Calculated properties

formula, system, method, remark, result
β-Ga2O3 (space group C2/m) doped with 9.5×10²⁰ cm⁻³ Ta substituting for 2.5% of the Ga, "periodic array of neutral dopants, site beside 6 O, at the undoped r2SCAN lattice, no spin-orbit coupling", r2SCAN, not checked against measurements, "band velocity relative to the undoped band's (corrected for the array's band folding, at the Fermi surface) 0.97; spectral weight kept by the unfolded band (at the Fermi surface) 96 %; share of the band on Ta (at the Fermi surface) 2.4 %; share of the band on the replaced atom before doping (at the Fermi surface) 1.3 %"
GaAs (F-43m) with Sn on 3.12% of the Ga sites (6.9×10²⁰ cm⁻³), "periodic array of neutral dopants, at the undoped r2SCAN lattice, no spin-orbit coupling", TASK on r2SCAN geometries, "not checked against measurements; the mass is rough, as the band is strongly mixed", "band velocity relative to the undoped band's (corrected for the array's band folding, at the Fermi surface) 0.91"
F-43m GaAs containing 8.1×10²⁰ cm⁻³ of Se_As defects (3.7% of As sites), "periodic array of neutral dopants, at the undoped r2SCAN lattice, no spin-orbit coupling", TASK on r2SCAN geometries, not checked against measurements, "band velocity relative to the undoped band's (corrected for the array's band folding, at the Fermi surface) 0.96; spectral weight kept by the unfolded band (at the Fermi surface) 95 %; share of the band on Se (at the Fermi surface) 4.3 %; share of the band on the replaced atom before doping (at the Fermi surface) 1.4 %"
"Ta-doped β-Ga2O3 (C2/m, 8.33% of Ga sites substituted, 3.2×10²¹ cm⁻³)", "periodic array of neutral dopants, site beside 6 O, at the undoped r2SCAN lattice, no spin-orbit coupling", TASK on r2SCAN geometries, "not checked against measurements; dopant states pin the Fermi level, so the carrier count is an estimate", "band velocity relative to the undoped band's (corrected for the array's band folding, conduction band, at the level that 0.5 electrons per dopant would reach) 0.95; spectral weight kept by the unfolded band (conduction band, at the level that 0.5 electrons per dopant would reach) 86 %; share of the band on Ta (conduction band, at the level that 0.5 electrons per dopant would reach) 7.3 %; share of the band on the replaced atom before doping (conduction band, at the level that 0.5 electrons per dopant would reach) 4.2 %"
β-Ga2O3 (C2/m) with Ge on 8.33% of the Ga sites (3.2×10²¹ cm⁻³), "periodic array of neutral dopants, site beside 4 O, at the undoped r2SCAN lattice, site symmetry m, no spin-orbit coupling", TASK on r2SCAN geometries, "not checked against measurements; another form is close in energy, and other methods may prefer it", "band velocity relative to the undoped band's (corrected for the array's band folding, at the Fermi surface) 1.06; spectral weight kept by the unfolded band (at the Fermi surface) 75 %; share of the band on Ge (at the Fermi surface) 18 %; share of the band on the replaced atom before doping (at the Fermi surface) 4.0 %"
GaN (P63mc) with Mg on 6.25% of the Ga sites (2.7×10²¹ cm⁻³), "periodic array of neutral dopants, at the undoped r2SCAN lattice, no spin-orbit coupling", r2SCAN, "not checked against measurements; the mass is rough, as the band is strongly mixed", "band velocity relative to the undoped band's (corrected for the array's band folding, at the Fermi surface) 0.79"
GaAs (F-43m) with Mg on 6.25% of the Ga sites (1.4×10²¹ cm⁻³), "periodic array of neutral dopants, at the undoped r2SCAN lattice, no spin-orbit coupling", r2SCAN, not checked against measurements, "band velocity relative to the undoped band's (corrected for the array's band folding, at the Fermi surface) 0.92; spectral weight kept by the unfolded band (at the Fermi surface) 87 %; share of the band on Mg (at the Fermi surface) 1.1 %; share of the band on the replaced atom before doping (at the Fermi surface) 1.8 %"
GaAs (F-43m) with Ge on 1.56% of the As sites (3.4×10²⁰ cm⁻³), "periodic array of neutral dopants, at the undoped r2SCAN lattice, no spin-orbit coupling", LAK on r2SCAN geometries, not checked against measurements, "band velocity relative to the undoped band's (corrected for the array's band folding, at the Fermi surface) 0.96; spectral weight kept by the unfolded band (at the Fermi surface) 86 %; share of the band on Ge (at the Fermi surface) 6.0 %; share of the band on the replaced atom before doping (at the Fermi surface) 1.1 %"
niobium-doped SnO2 (space group P42/mnm) with 6.25% of the tin substituted (1.7×10²¹ dopant atoms/cm³), "periodic array of neutral dopants, at the undoped r2SCAN lattice, no spin-orbit coupling", r2SCAN, "not checked against measurements; dopant states pin the Fermi level, so the carrier count is an estimate", "band velocity relative to the undoped band's (corrected for the array's band folding, conduction band, at the level that 0.5 electrons per dopant would reach) 0.98; spectral weight kept by the unfolded band (conduction band, at the level that 0.5 electrons per dopant would reach) 93 %; share of the band on Nb (conduction band, at the level that 0.5 electrons per dopant would reach) 1.0 %; share of the band on the replaced atom before doping (conduction band, at the level that 0.5 electrons per dopant would reach) 3.3 %"
3C-SiC (F-43m) with B on 3.7% of the C sites (1.8×10²¹ cm⁻³), "periodic array of neutral dopants, at the undoped r2SCAN lattice, no spin-orbit coupling", LAK on r2SCAN geometries, not checked against measurements; its carriers are neither clearly free nor bound, "band velocity relative to the undoped band's (corrected for the array's band folding, valence band, at the level that one hole per dopant would reach) 0.92; spectral weight kept by the unfolded band (valence band, at the level that one hole per dopant would reach) 62 %; share of the band on B (valence band, at the level that one hole per dopant would reach) 17 %; share of the band on the replaced atom before doping (valence band, at the level that one hole per dopant would reach) 2.7 %"
3C-SiC (F-43m) with Sn on 6.25% of the Si sites (3.0×10²¹ cm⁻³), "periodic array of neutral dopants, at the undoped r2SCAN lattice, no spin-orbit coupling", TASK on r2SCAN geometries, not checked against measurements, "band velocity relative to the undoped band's (corrected for the array's band folding, conduction band, at the level that one electron per dopant would reach) 0.99; spectral weight kept by the unfolded band (conduction band, at the level that one electron per dopant would reach) 97 %; share of the band on Sn (conduction band, at the level that one electron per dopant would reach) 7.8 %; share of the band on the replaced atom before doping (conduction band, at the level that one electron per dopant would reach) 4.7 %"
SnO2 (P42/mnm) with Sb on 6.25% of the Sn sites (1.7×10²¹ cm⁻³), "periodic array of neutral dopants, at the undoped r2SCAN lattice, no spin-orbit coupling", TASK on r2SCAN geometries, not checked against measurements, "band velocity relative to the undoped band's (corrected for the array's band folding, at the Fermi surface) 1.01; spectral weight kept by the unfolded band (at the Fermi surface) 86 %; share of the band on Sb (at the Fermi surface) 14 %; share of the band on the replaced atom before doping (at the Fermi surface) 3.3 %"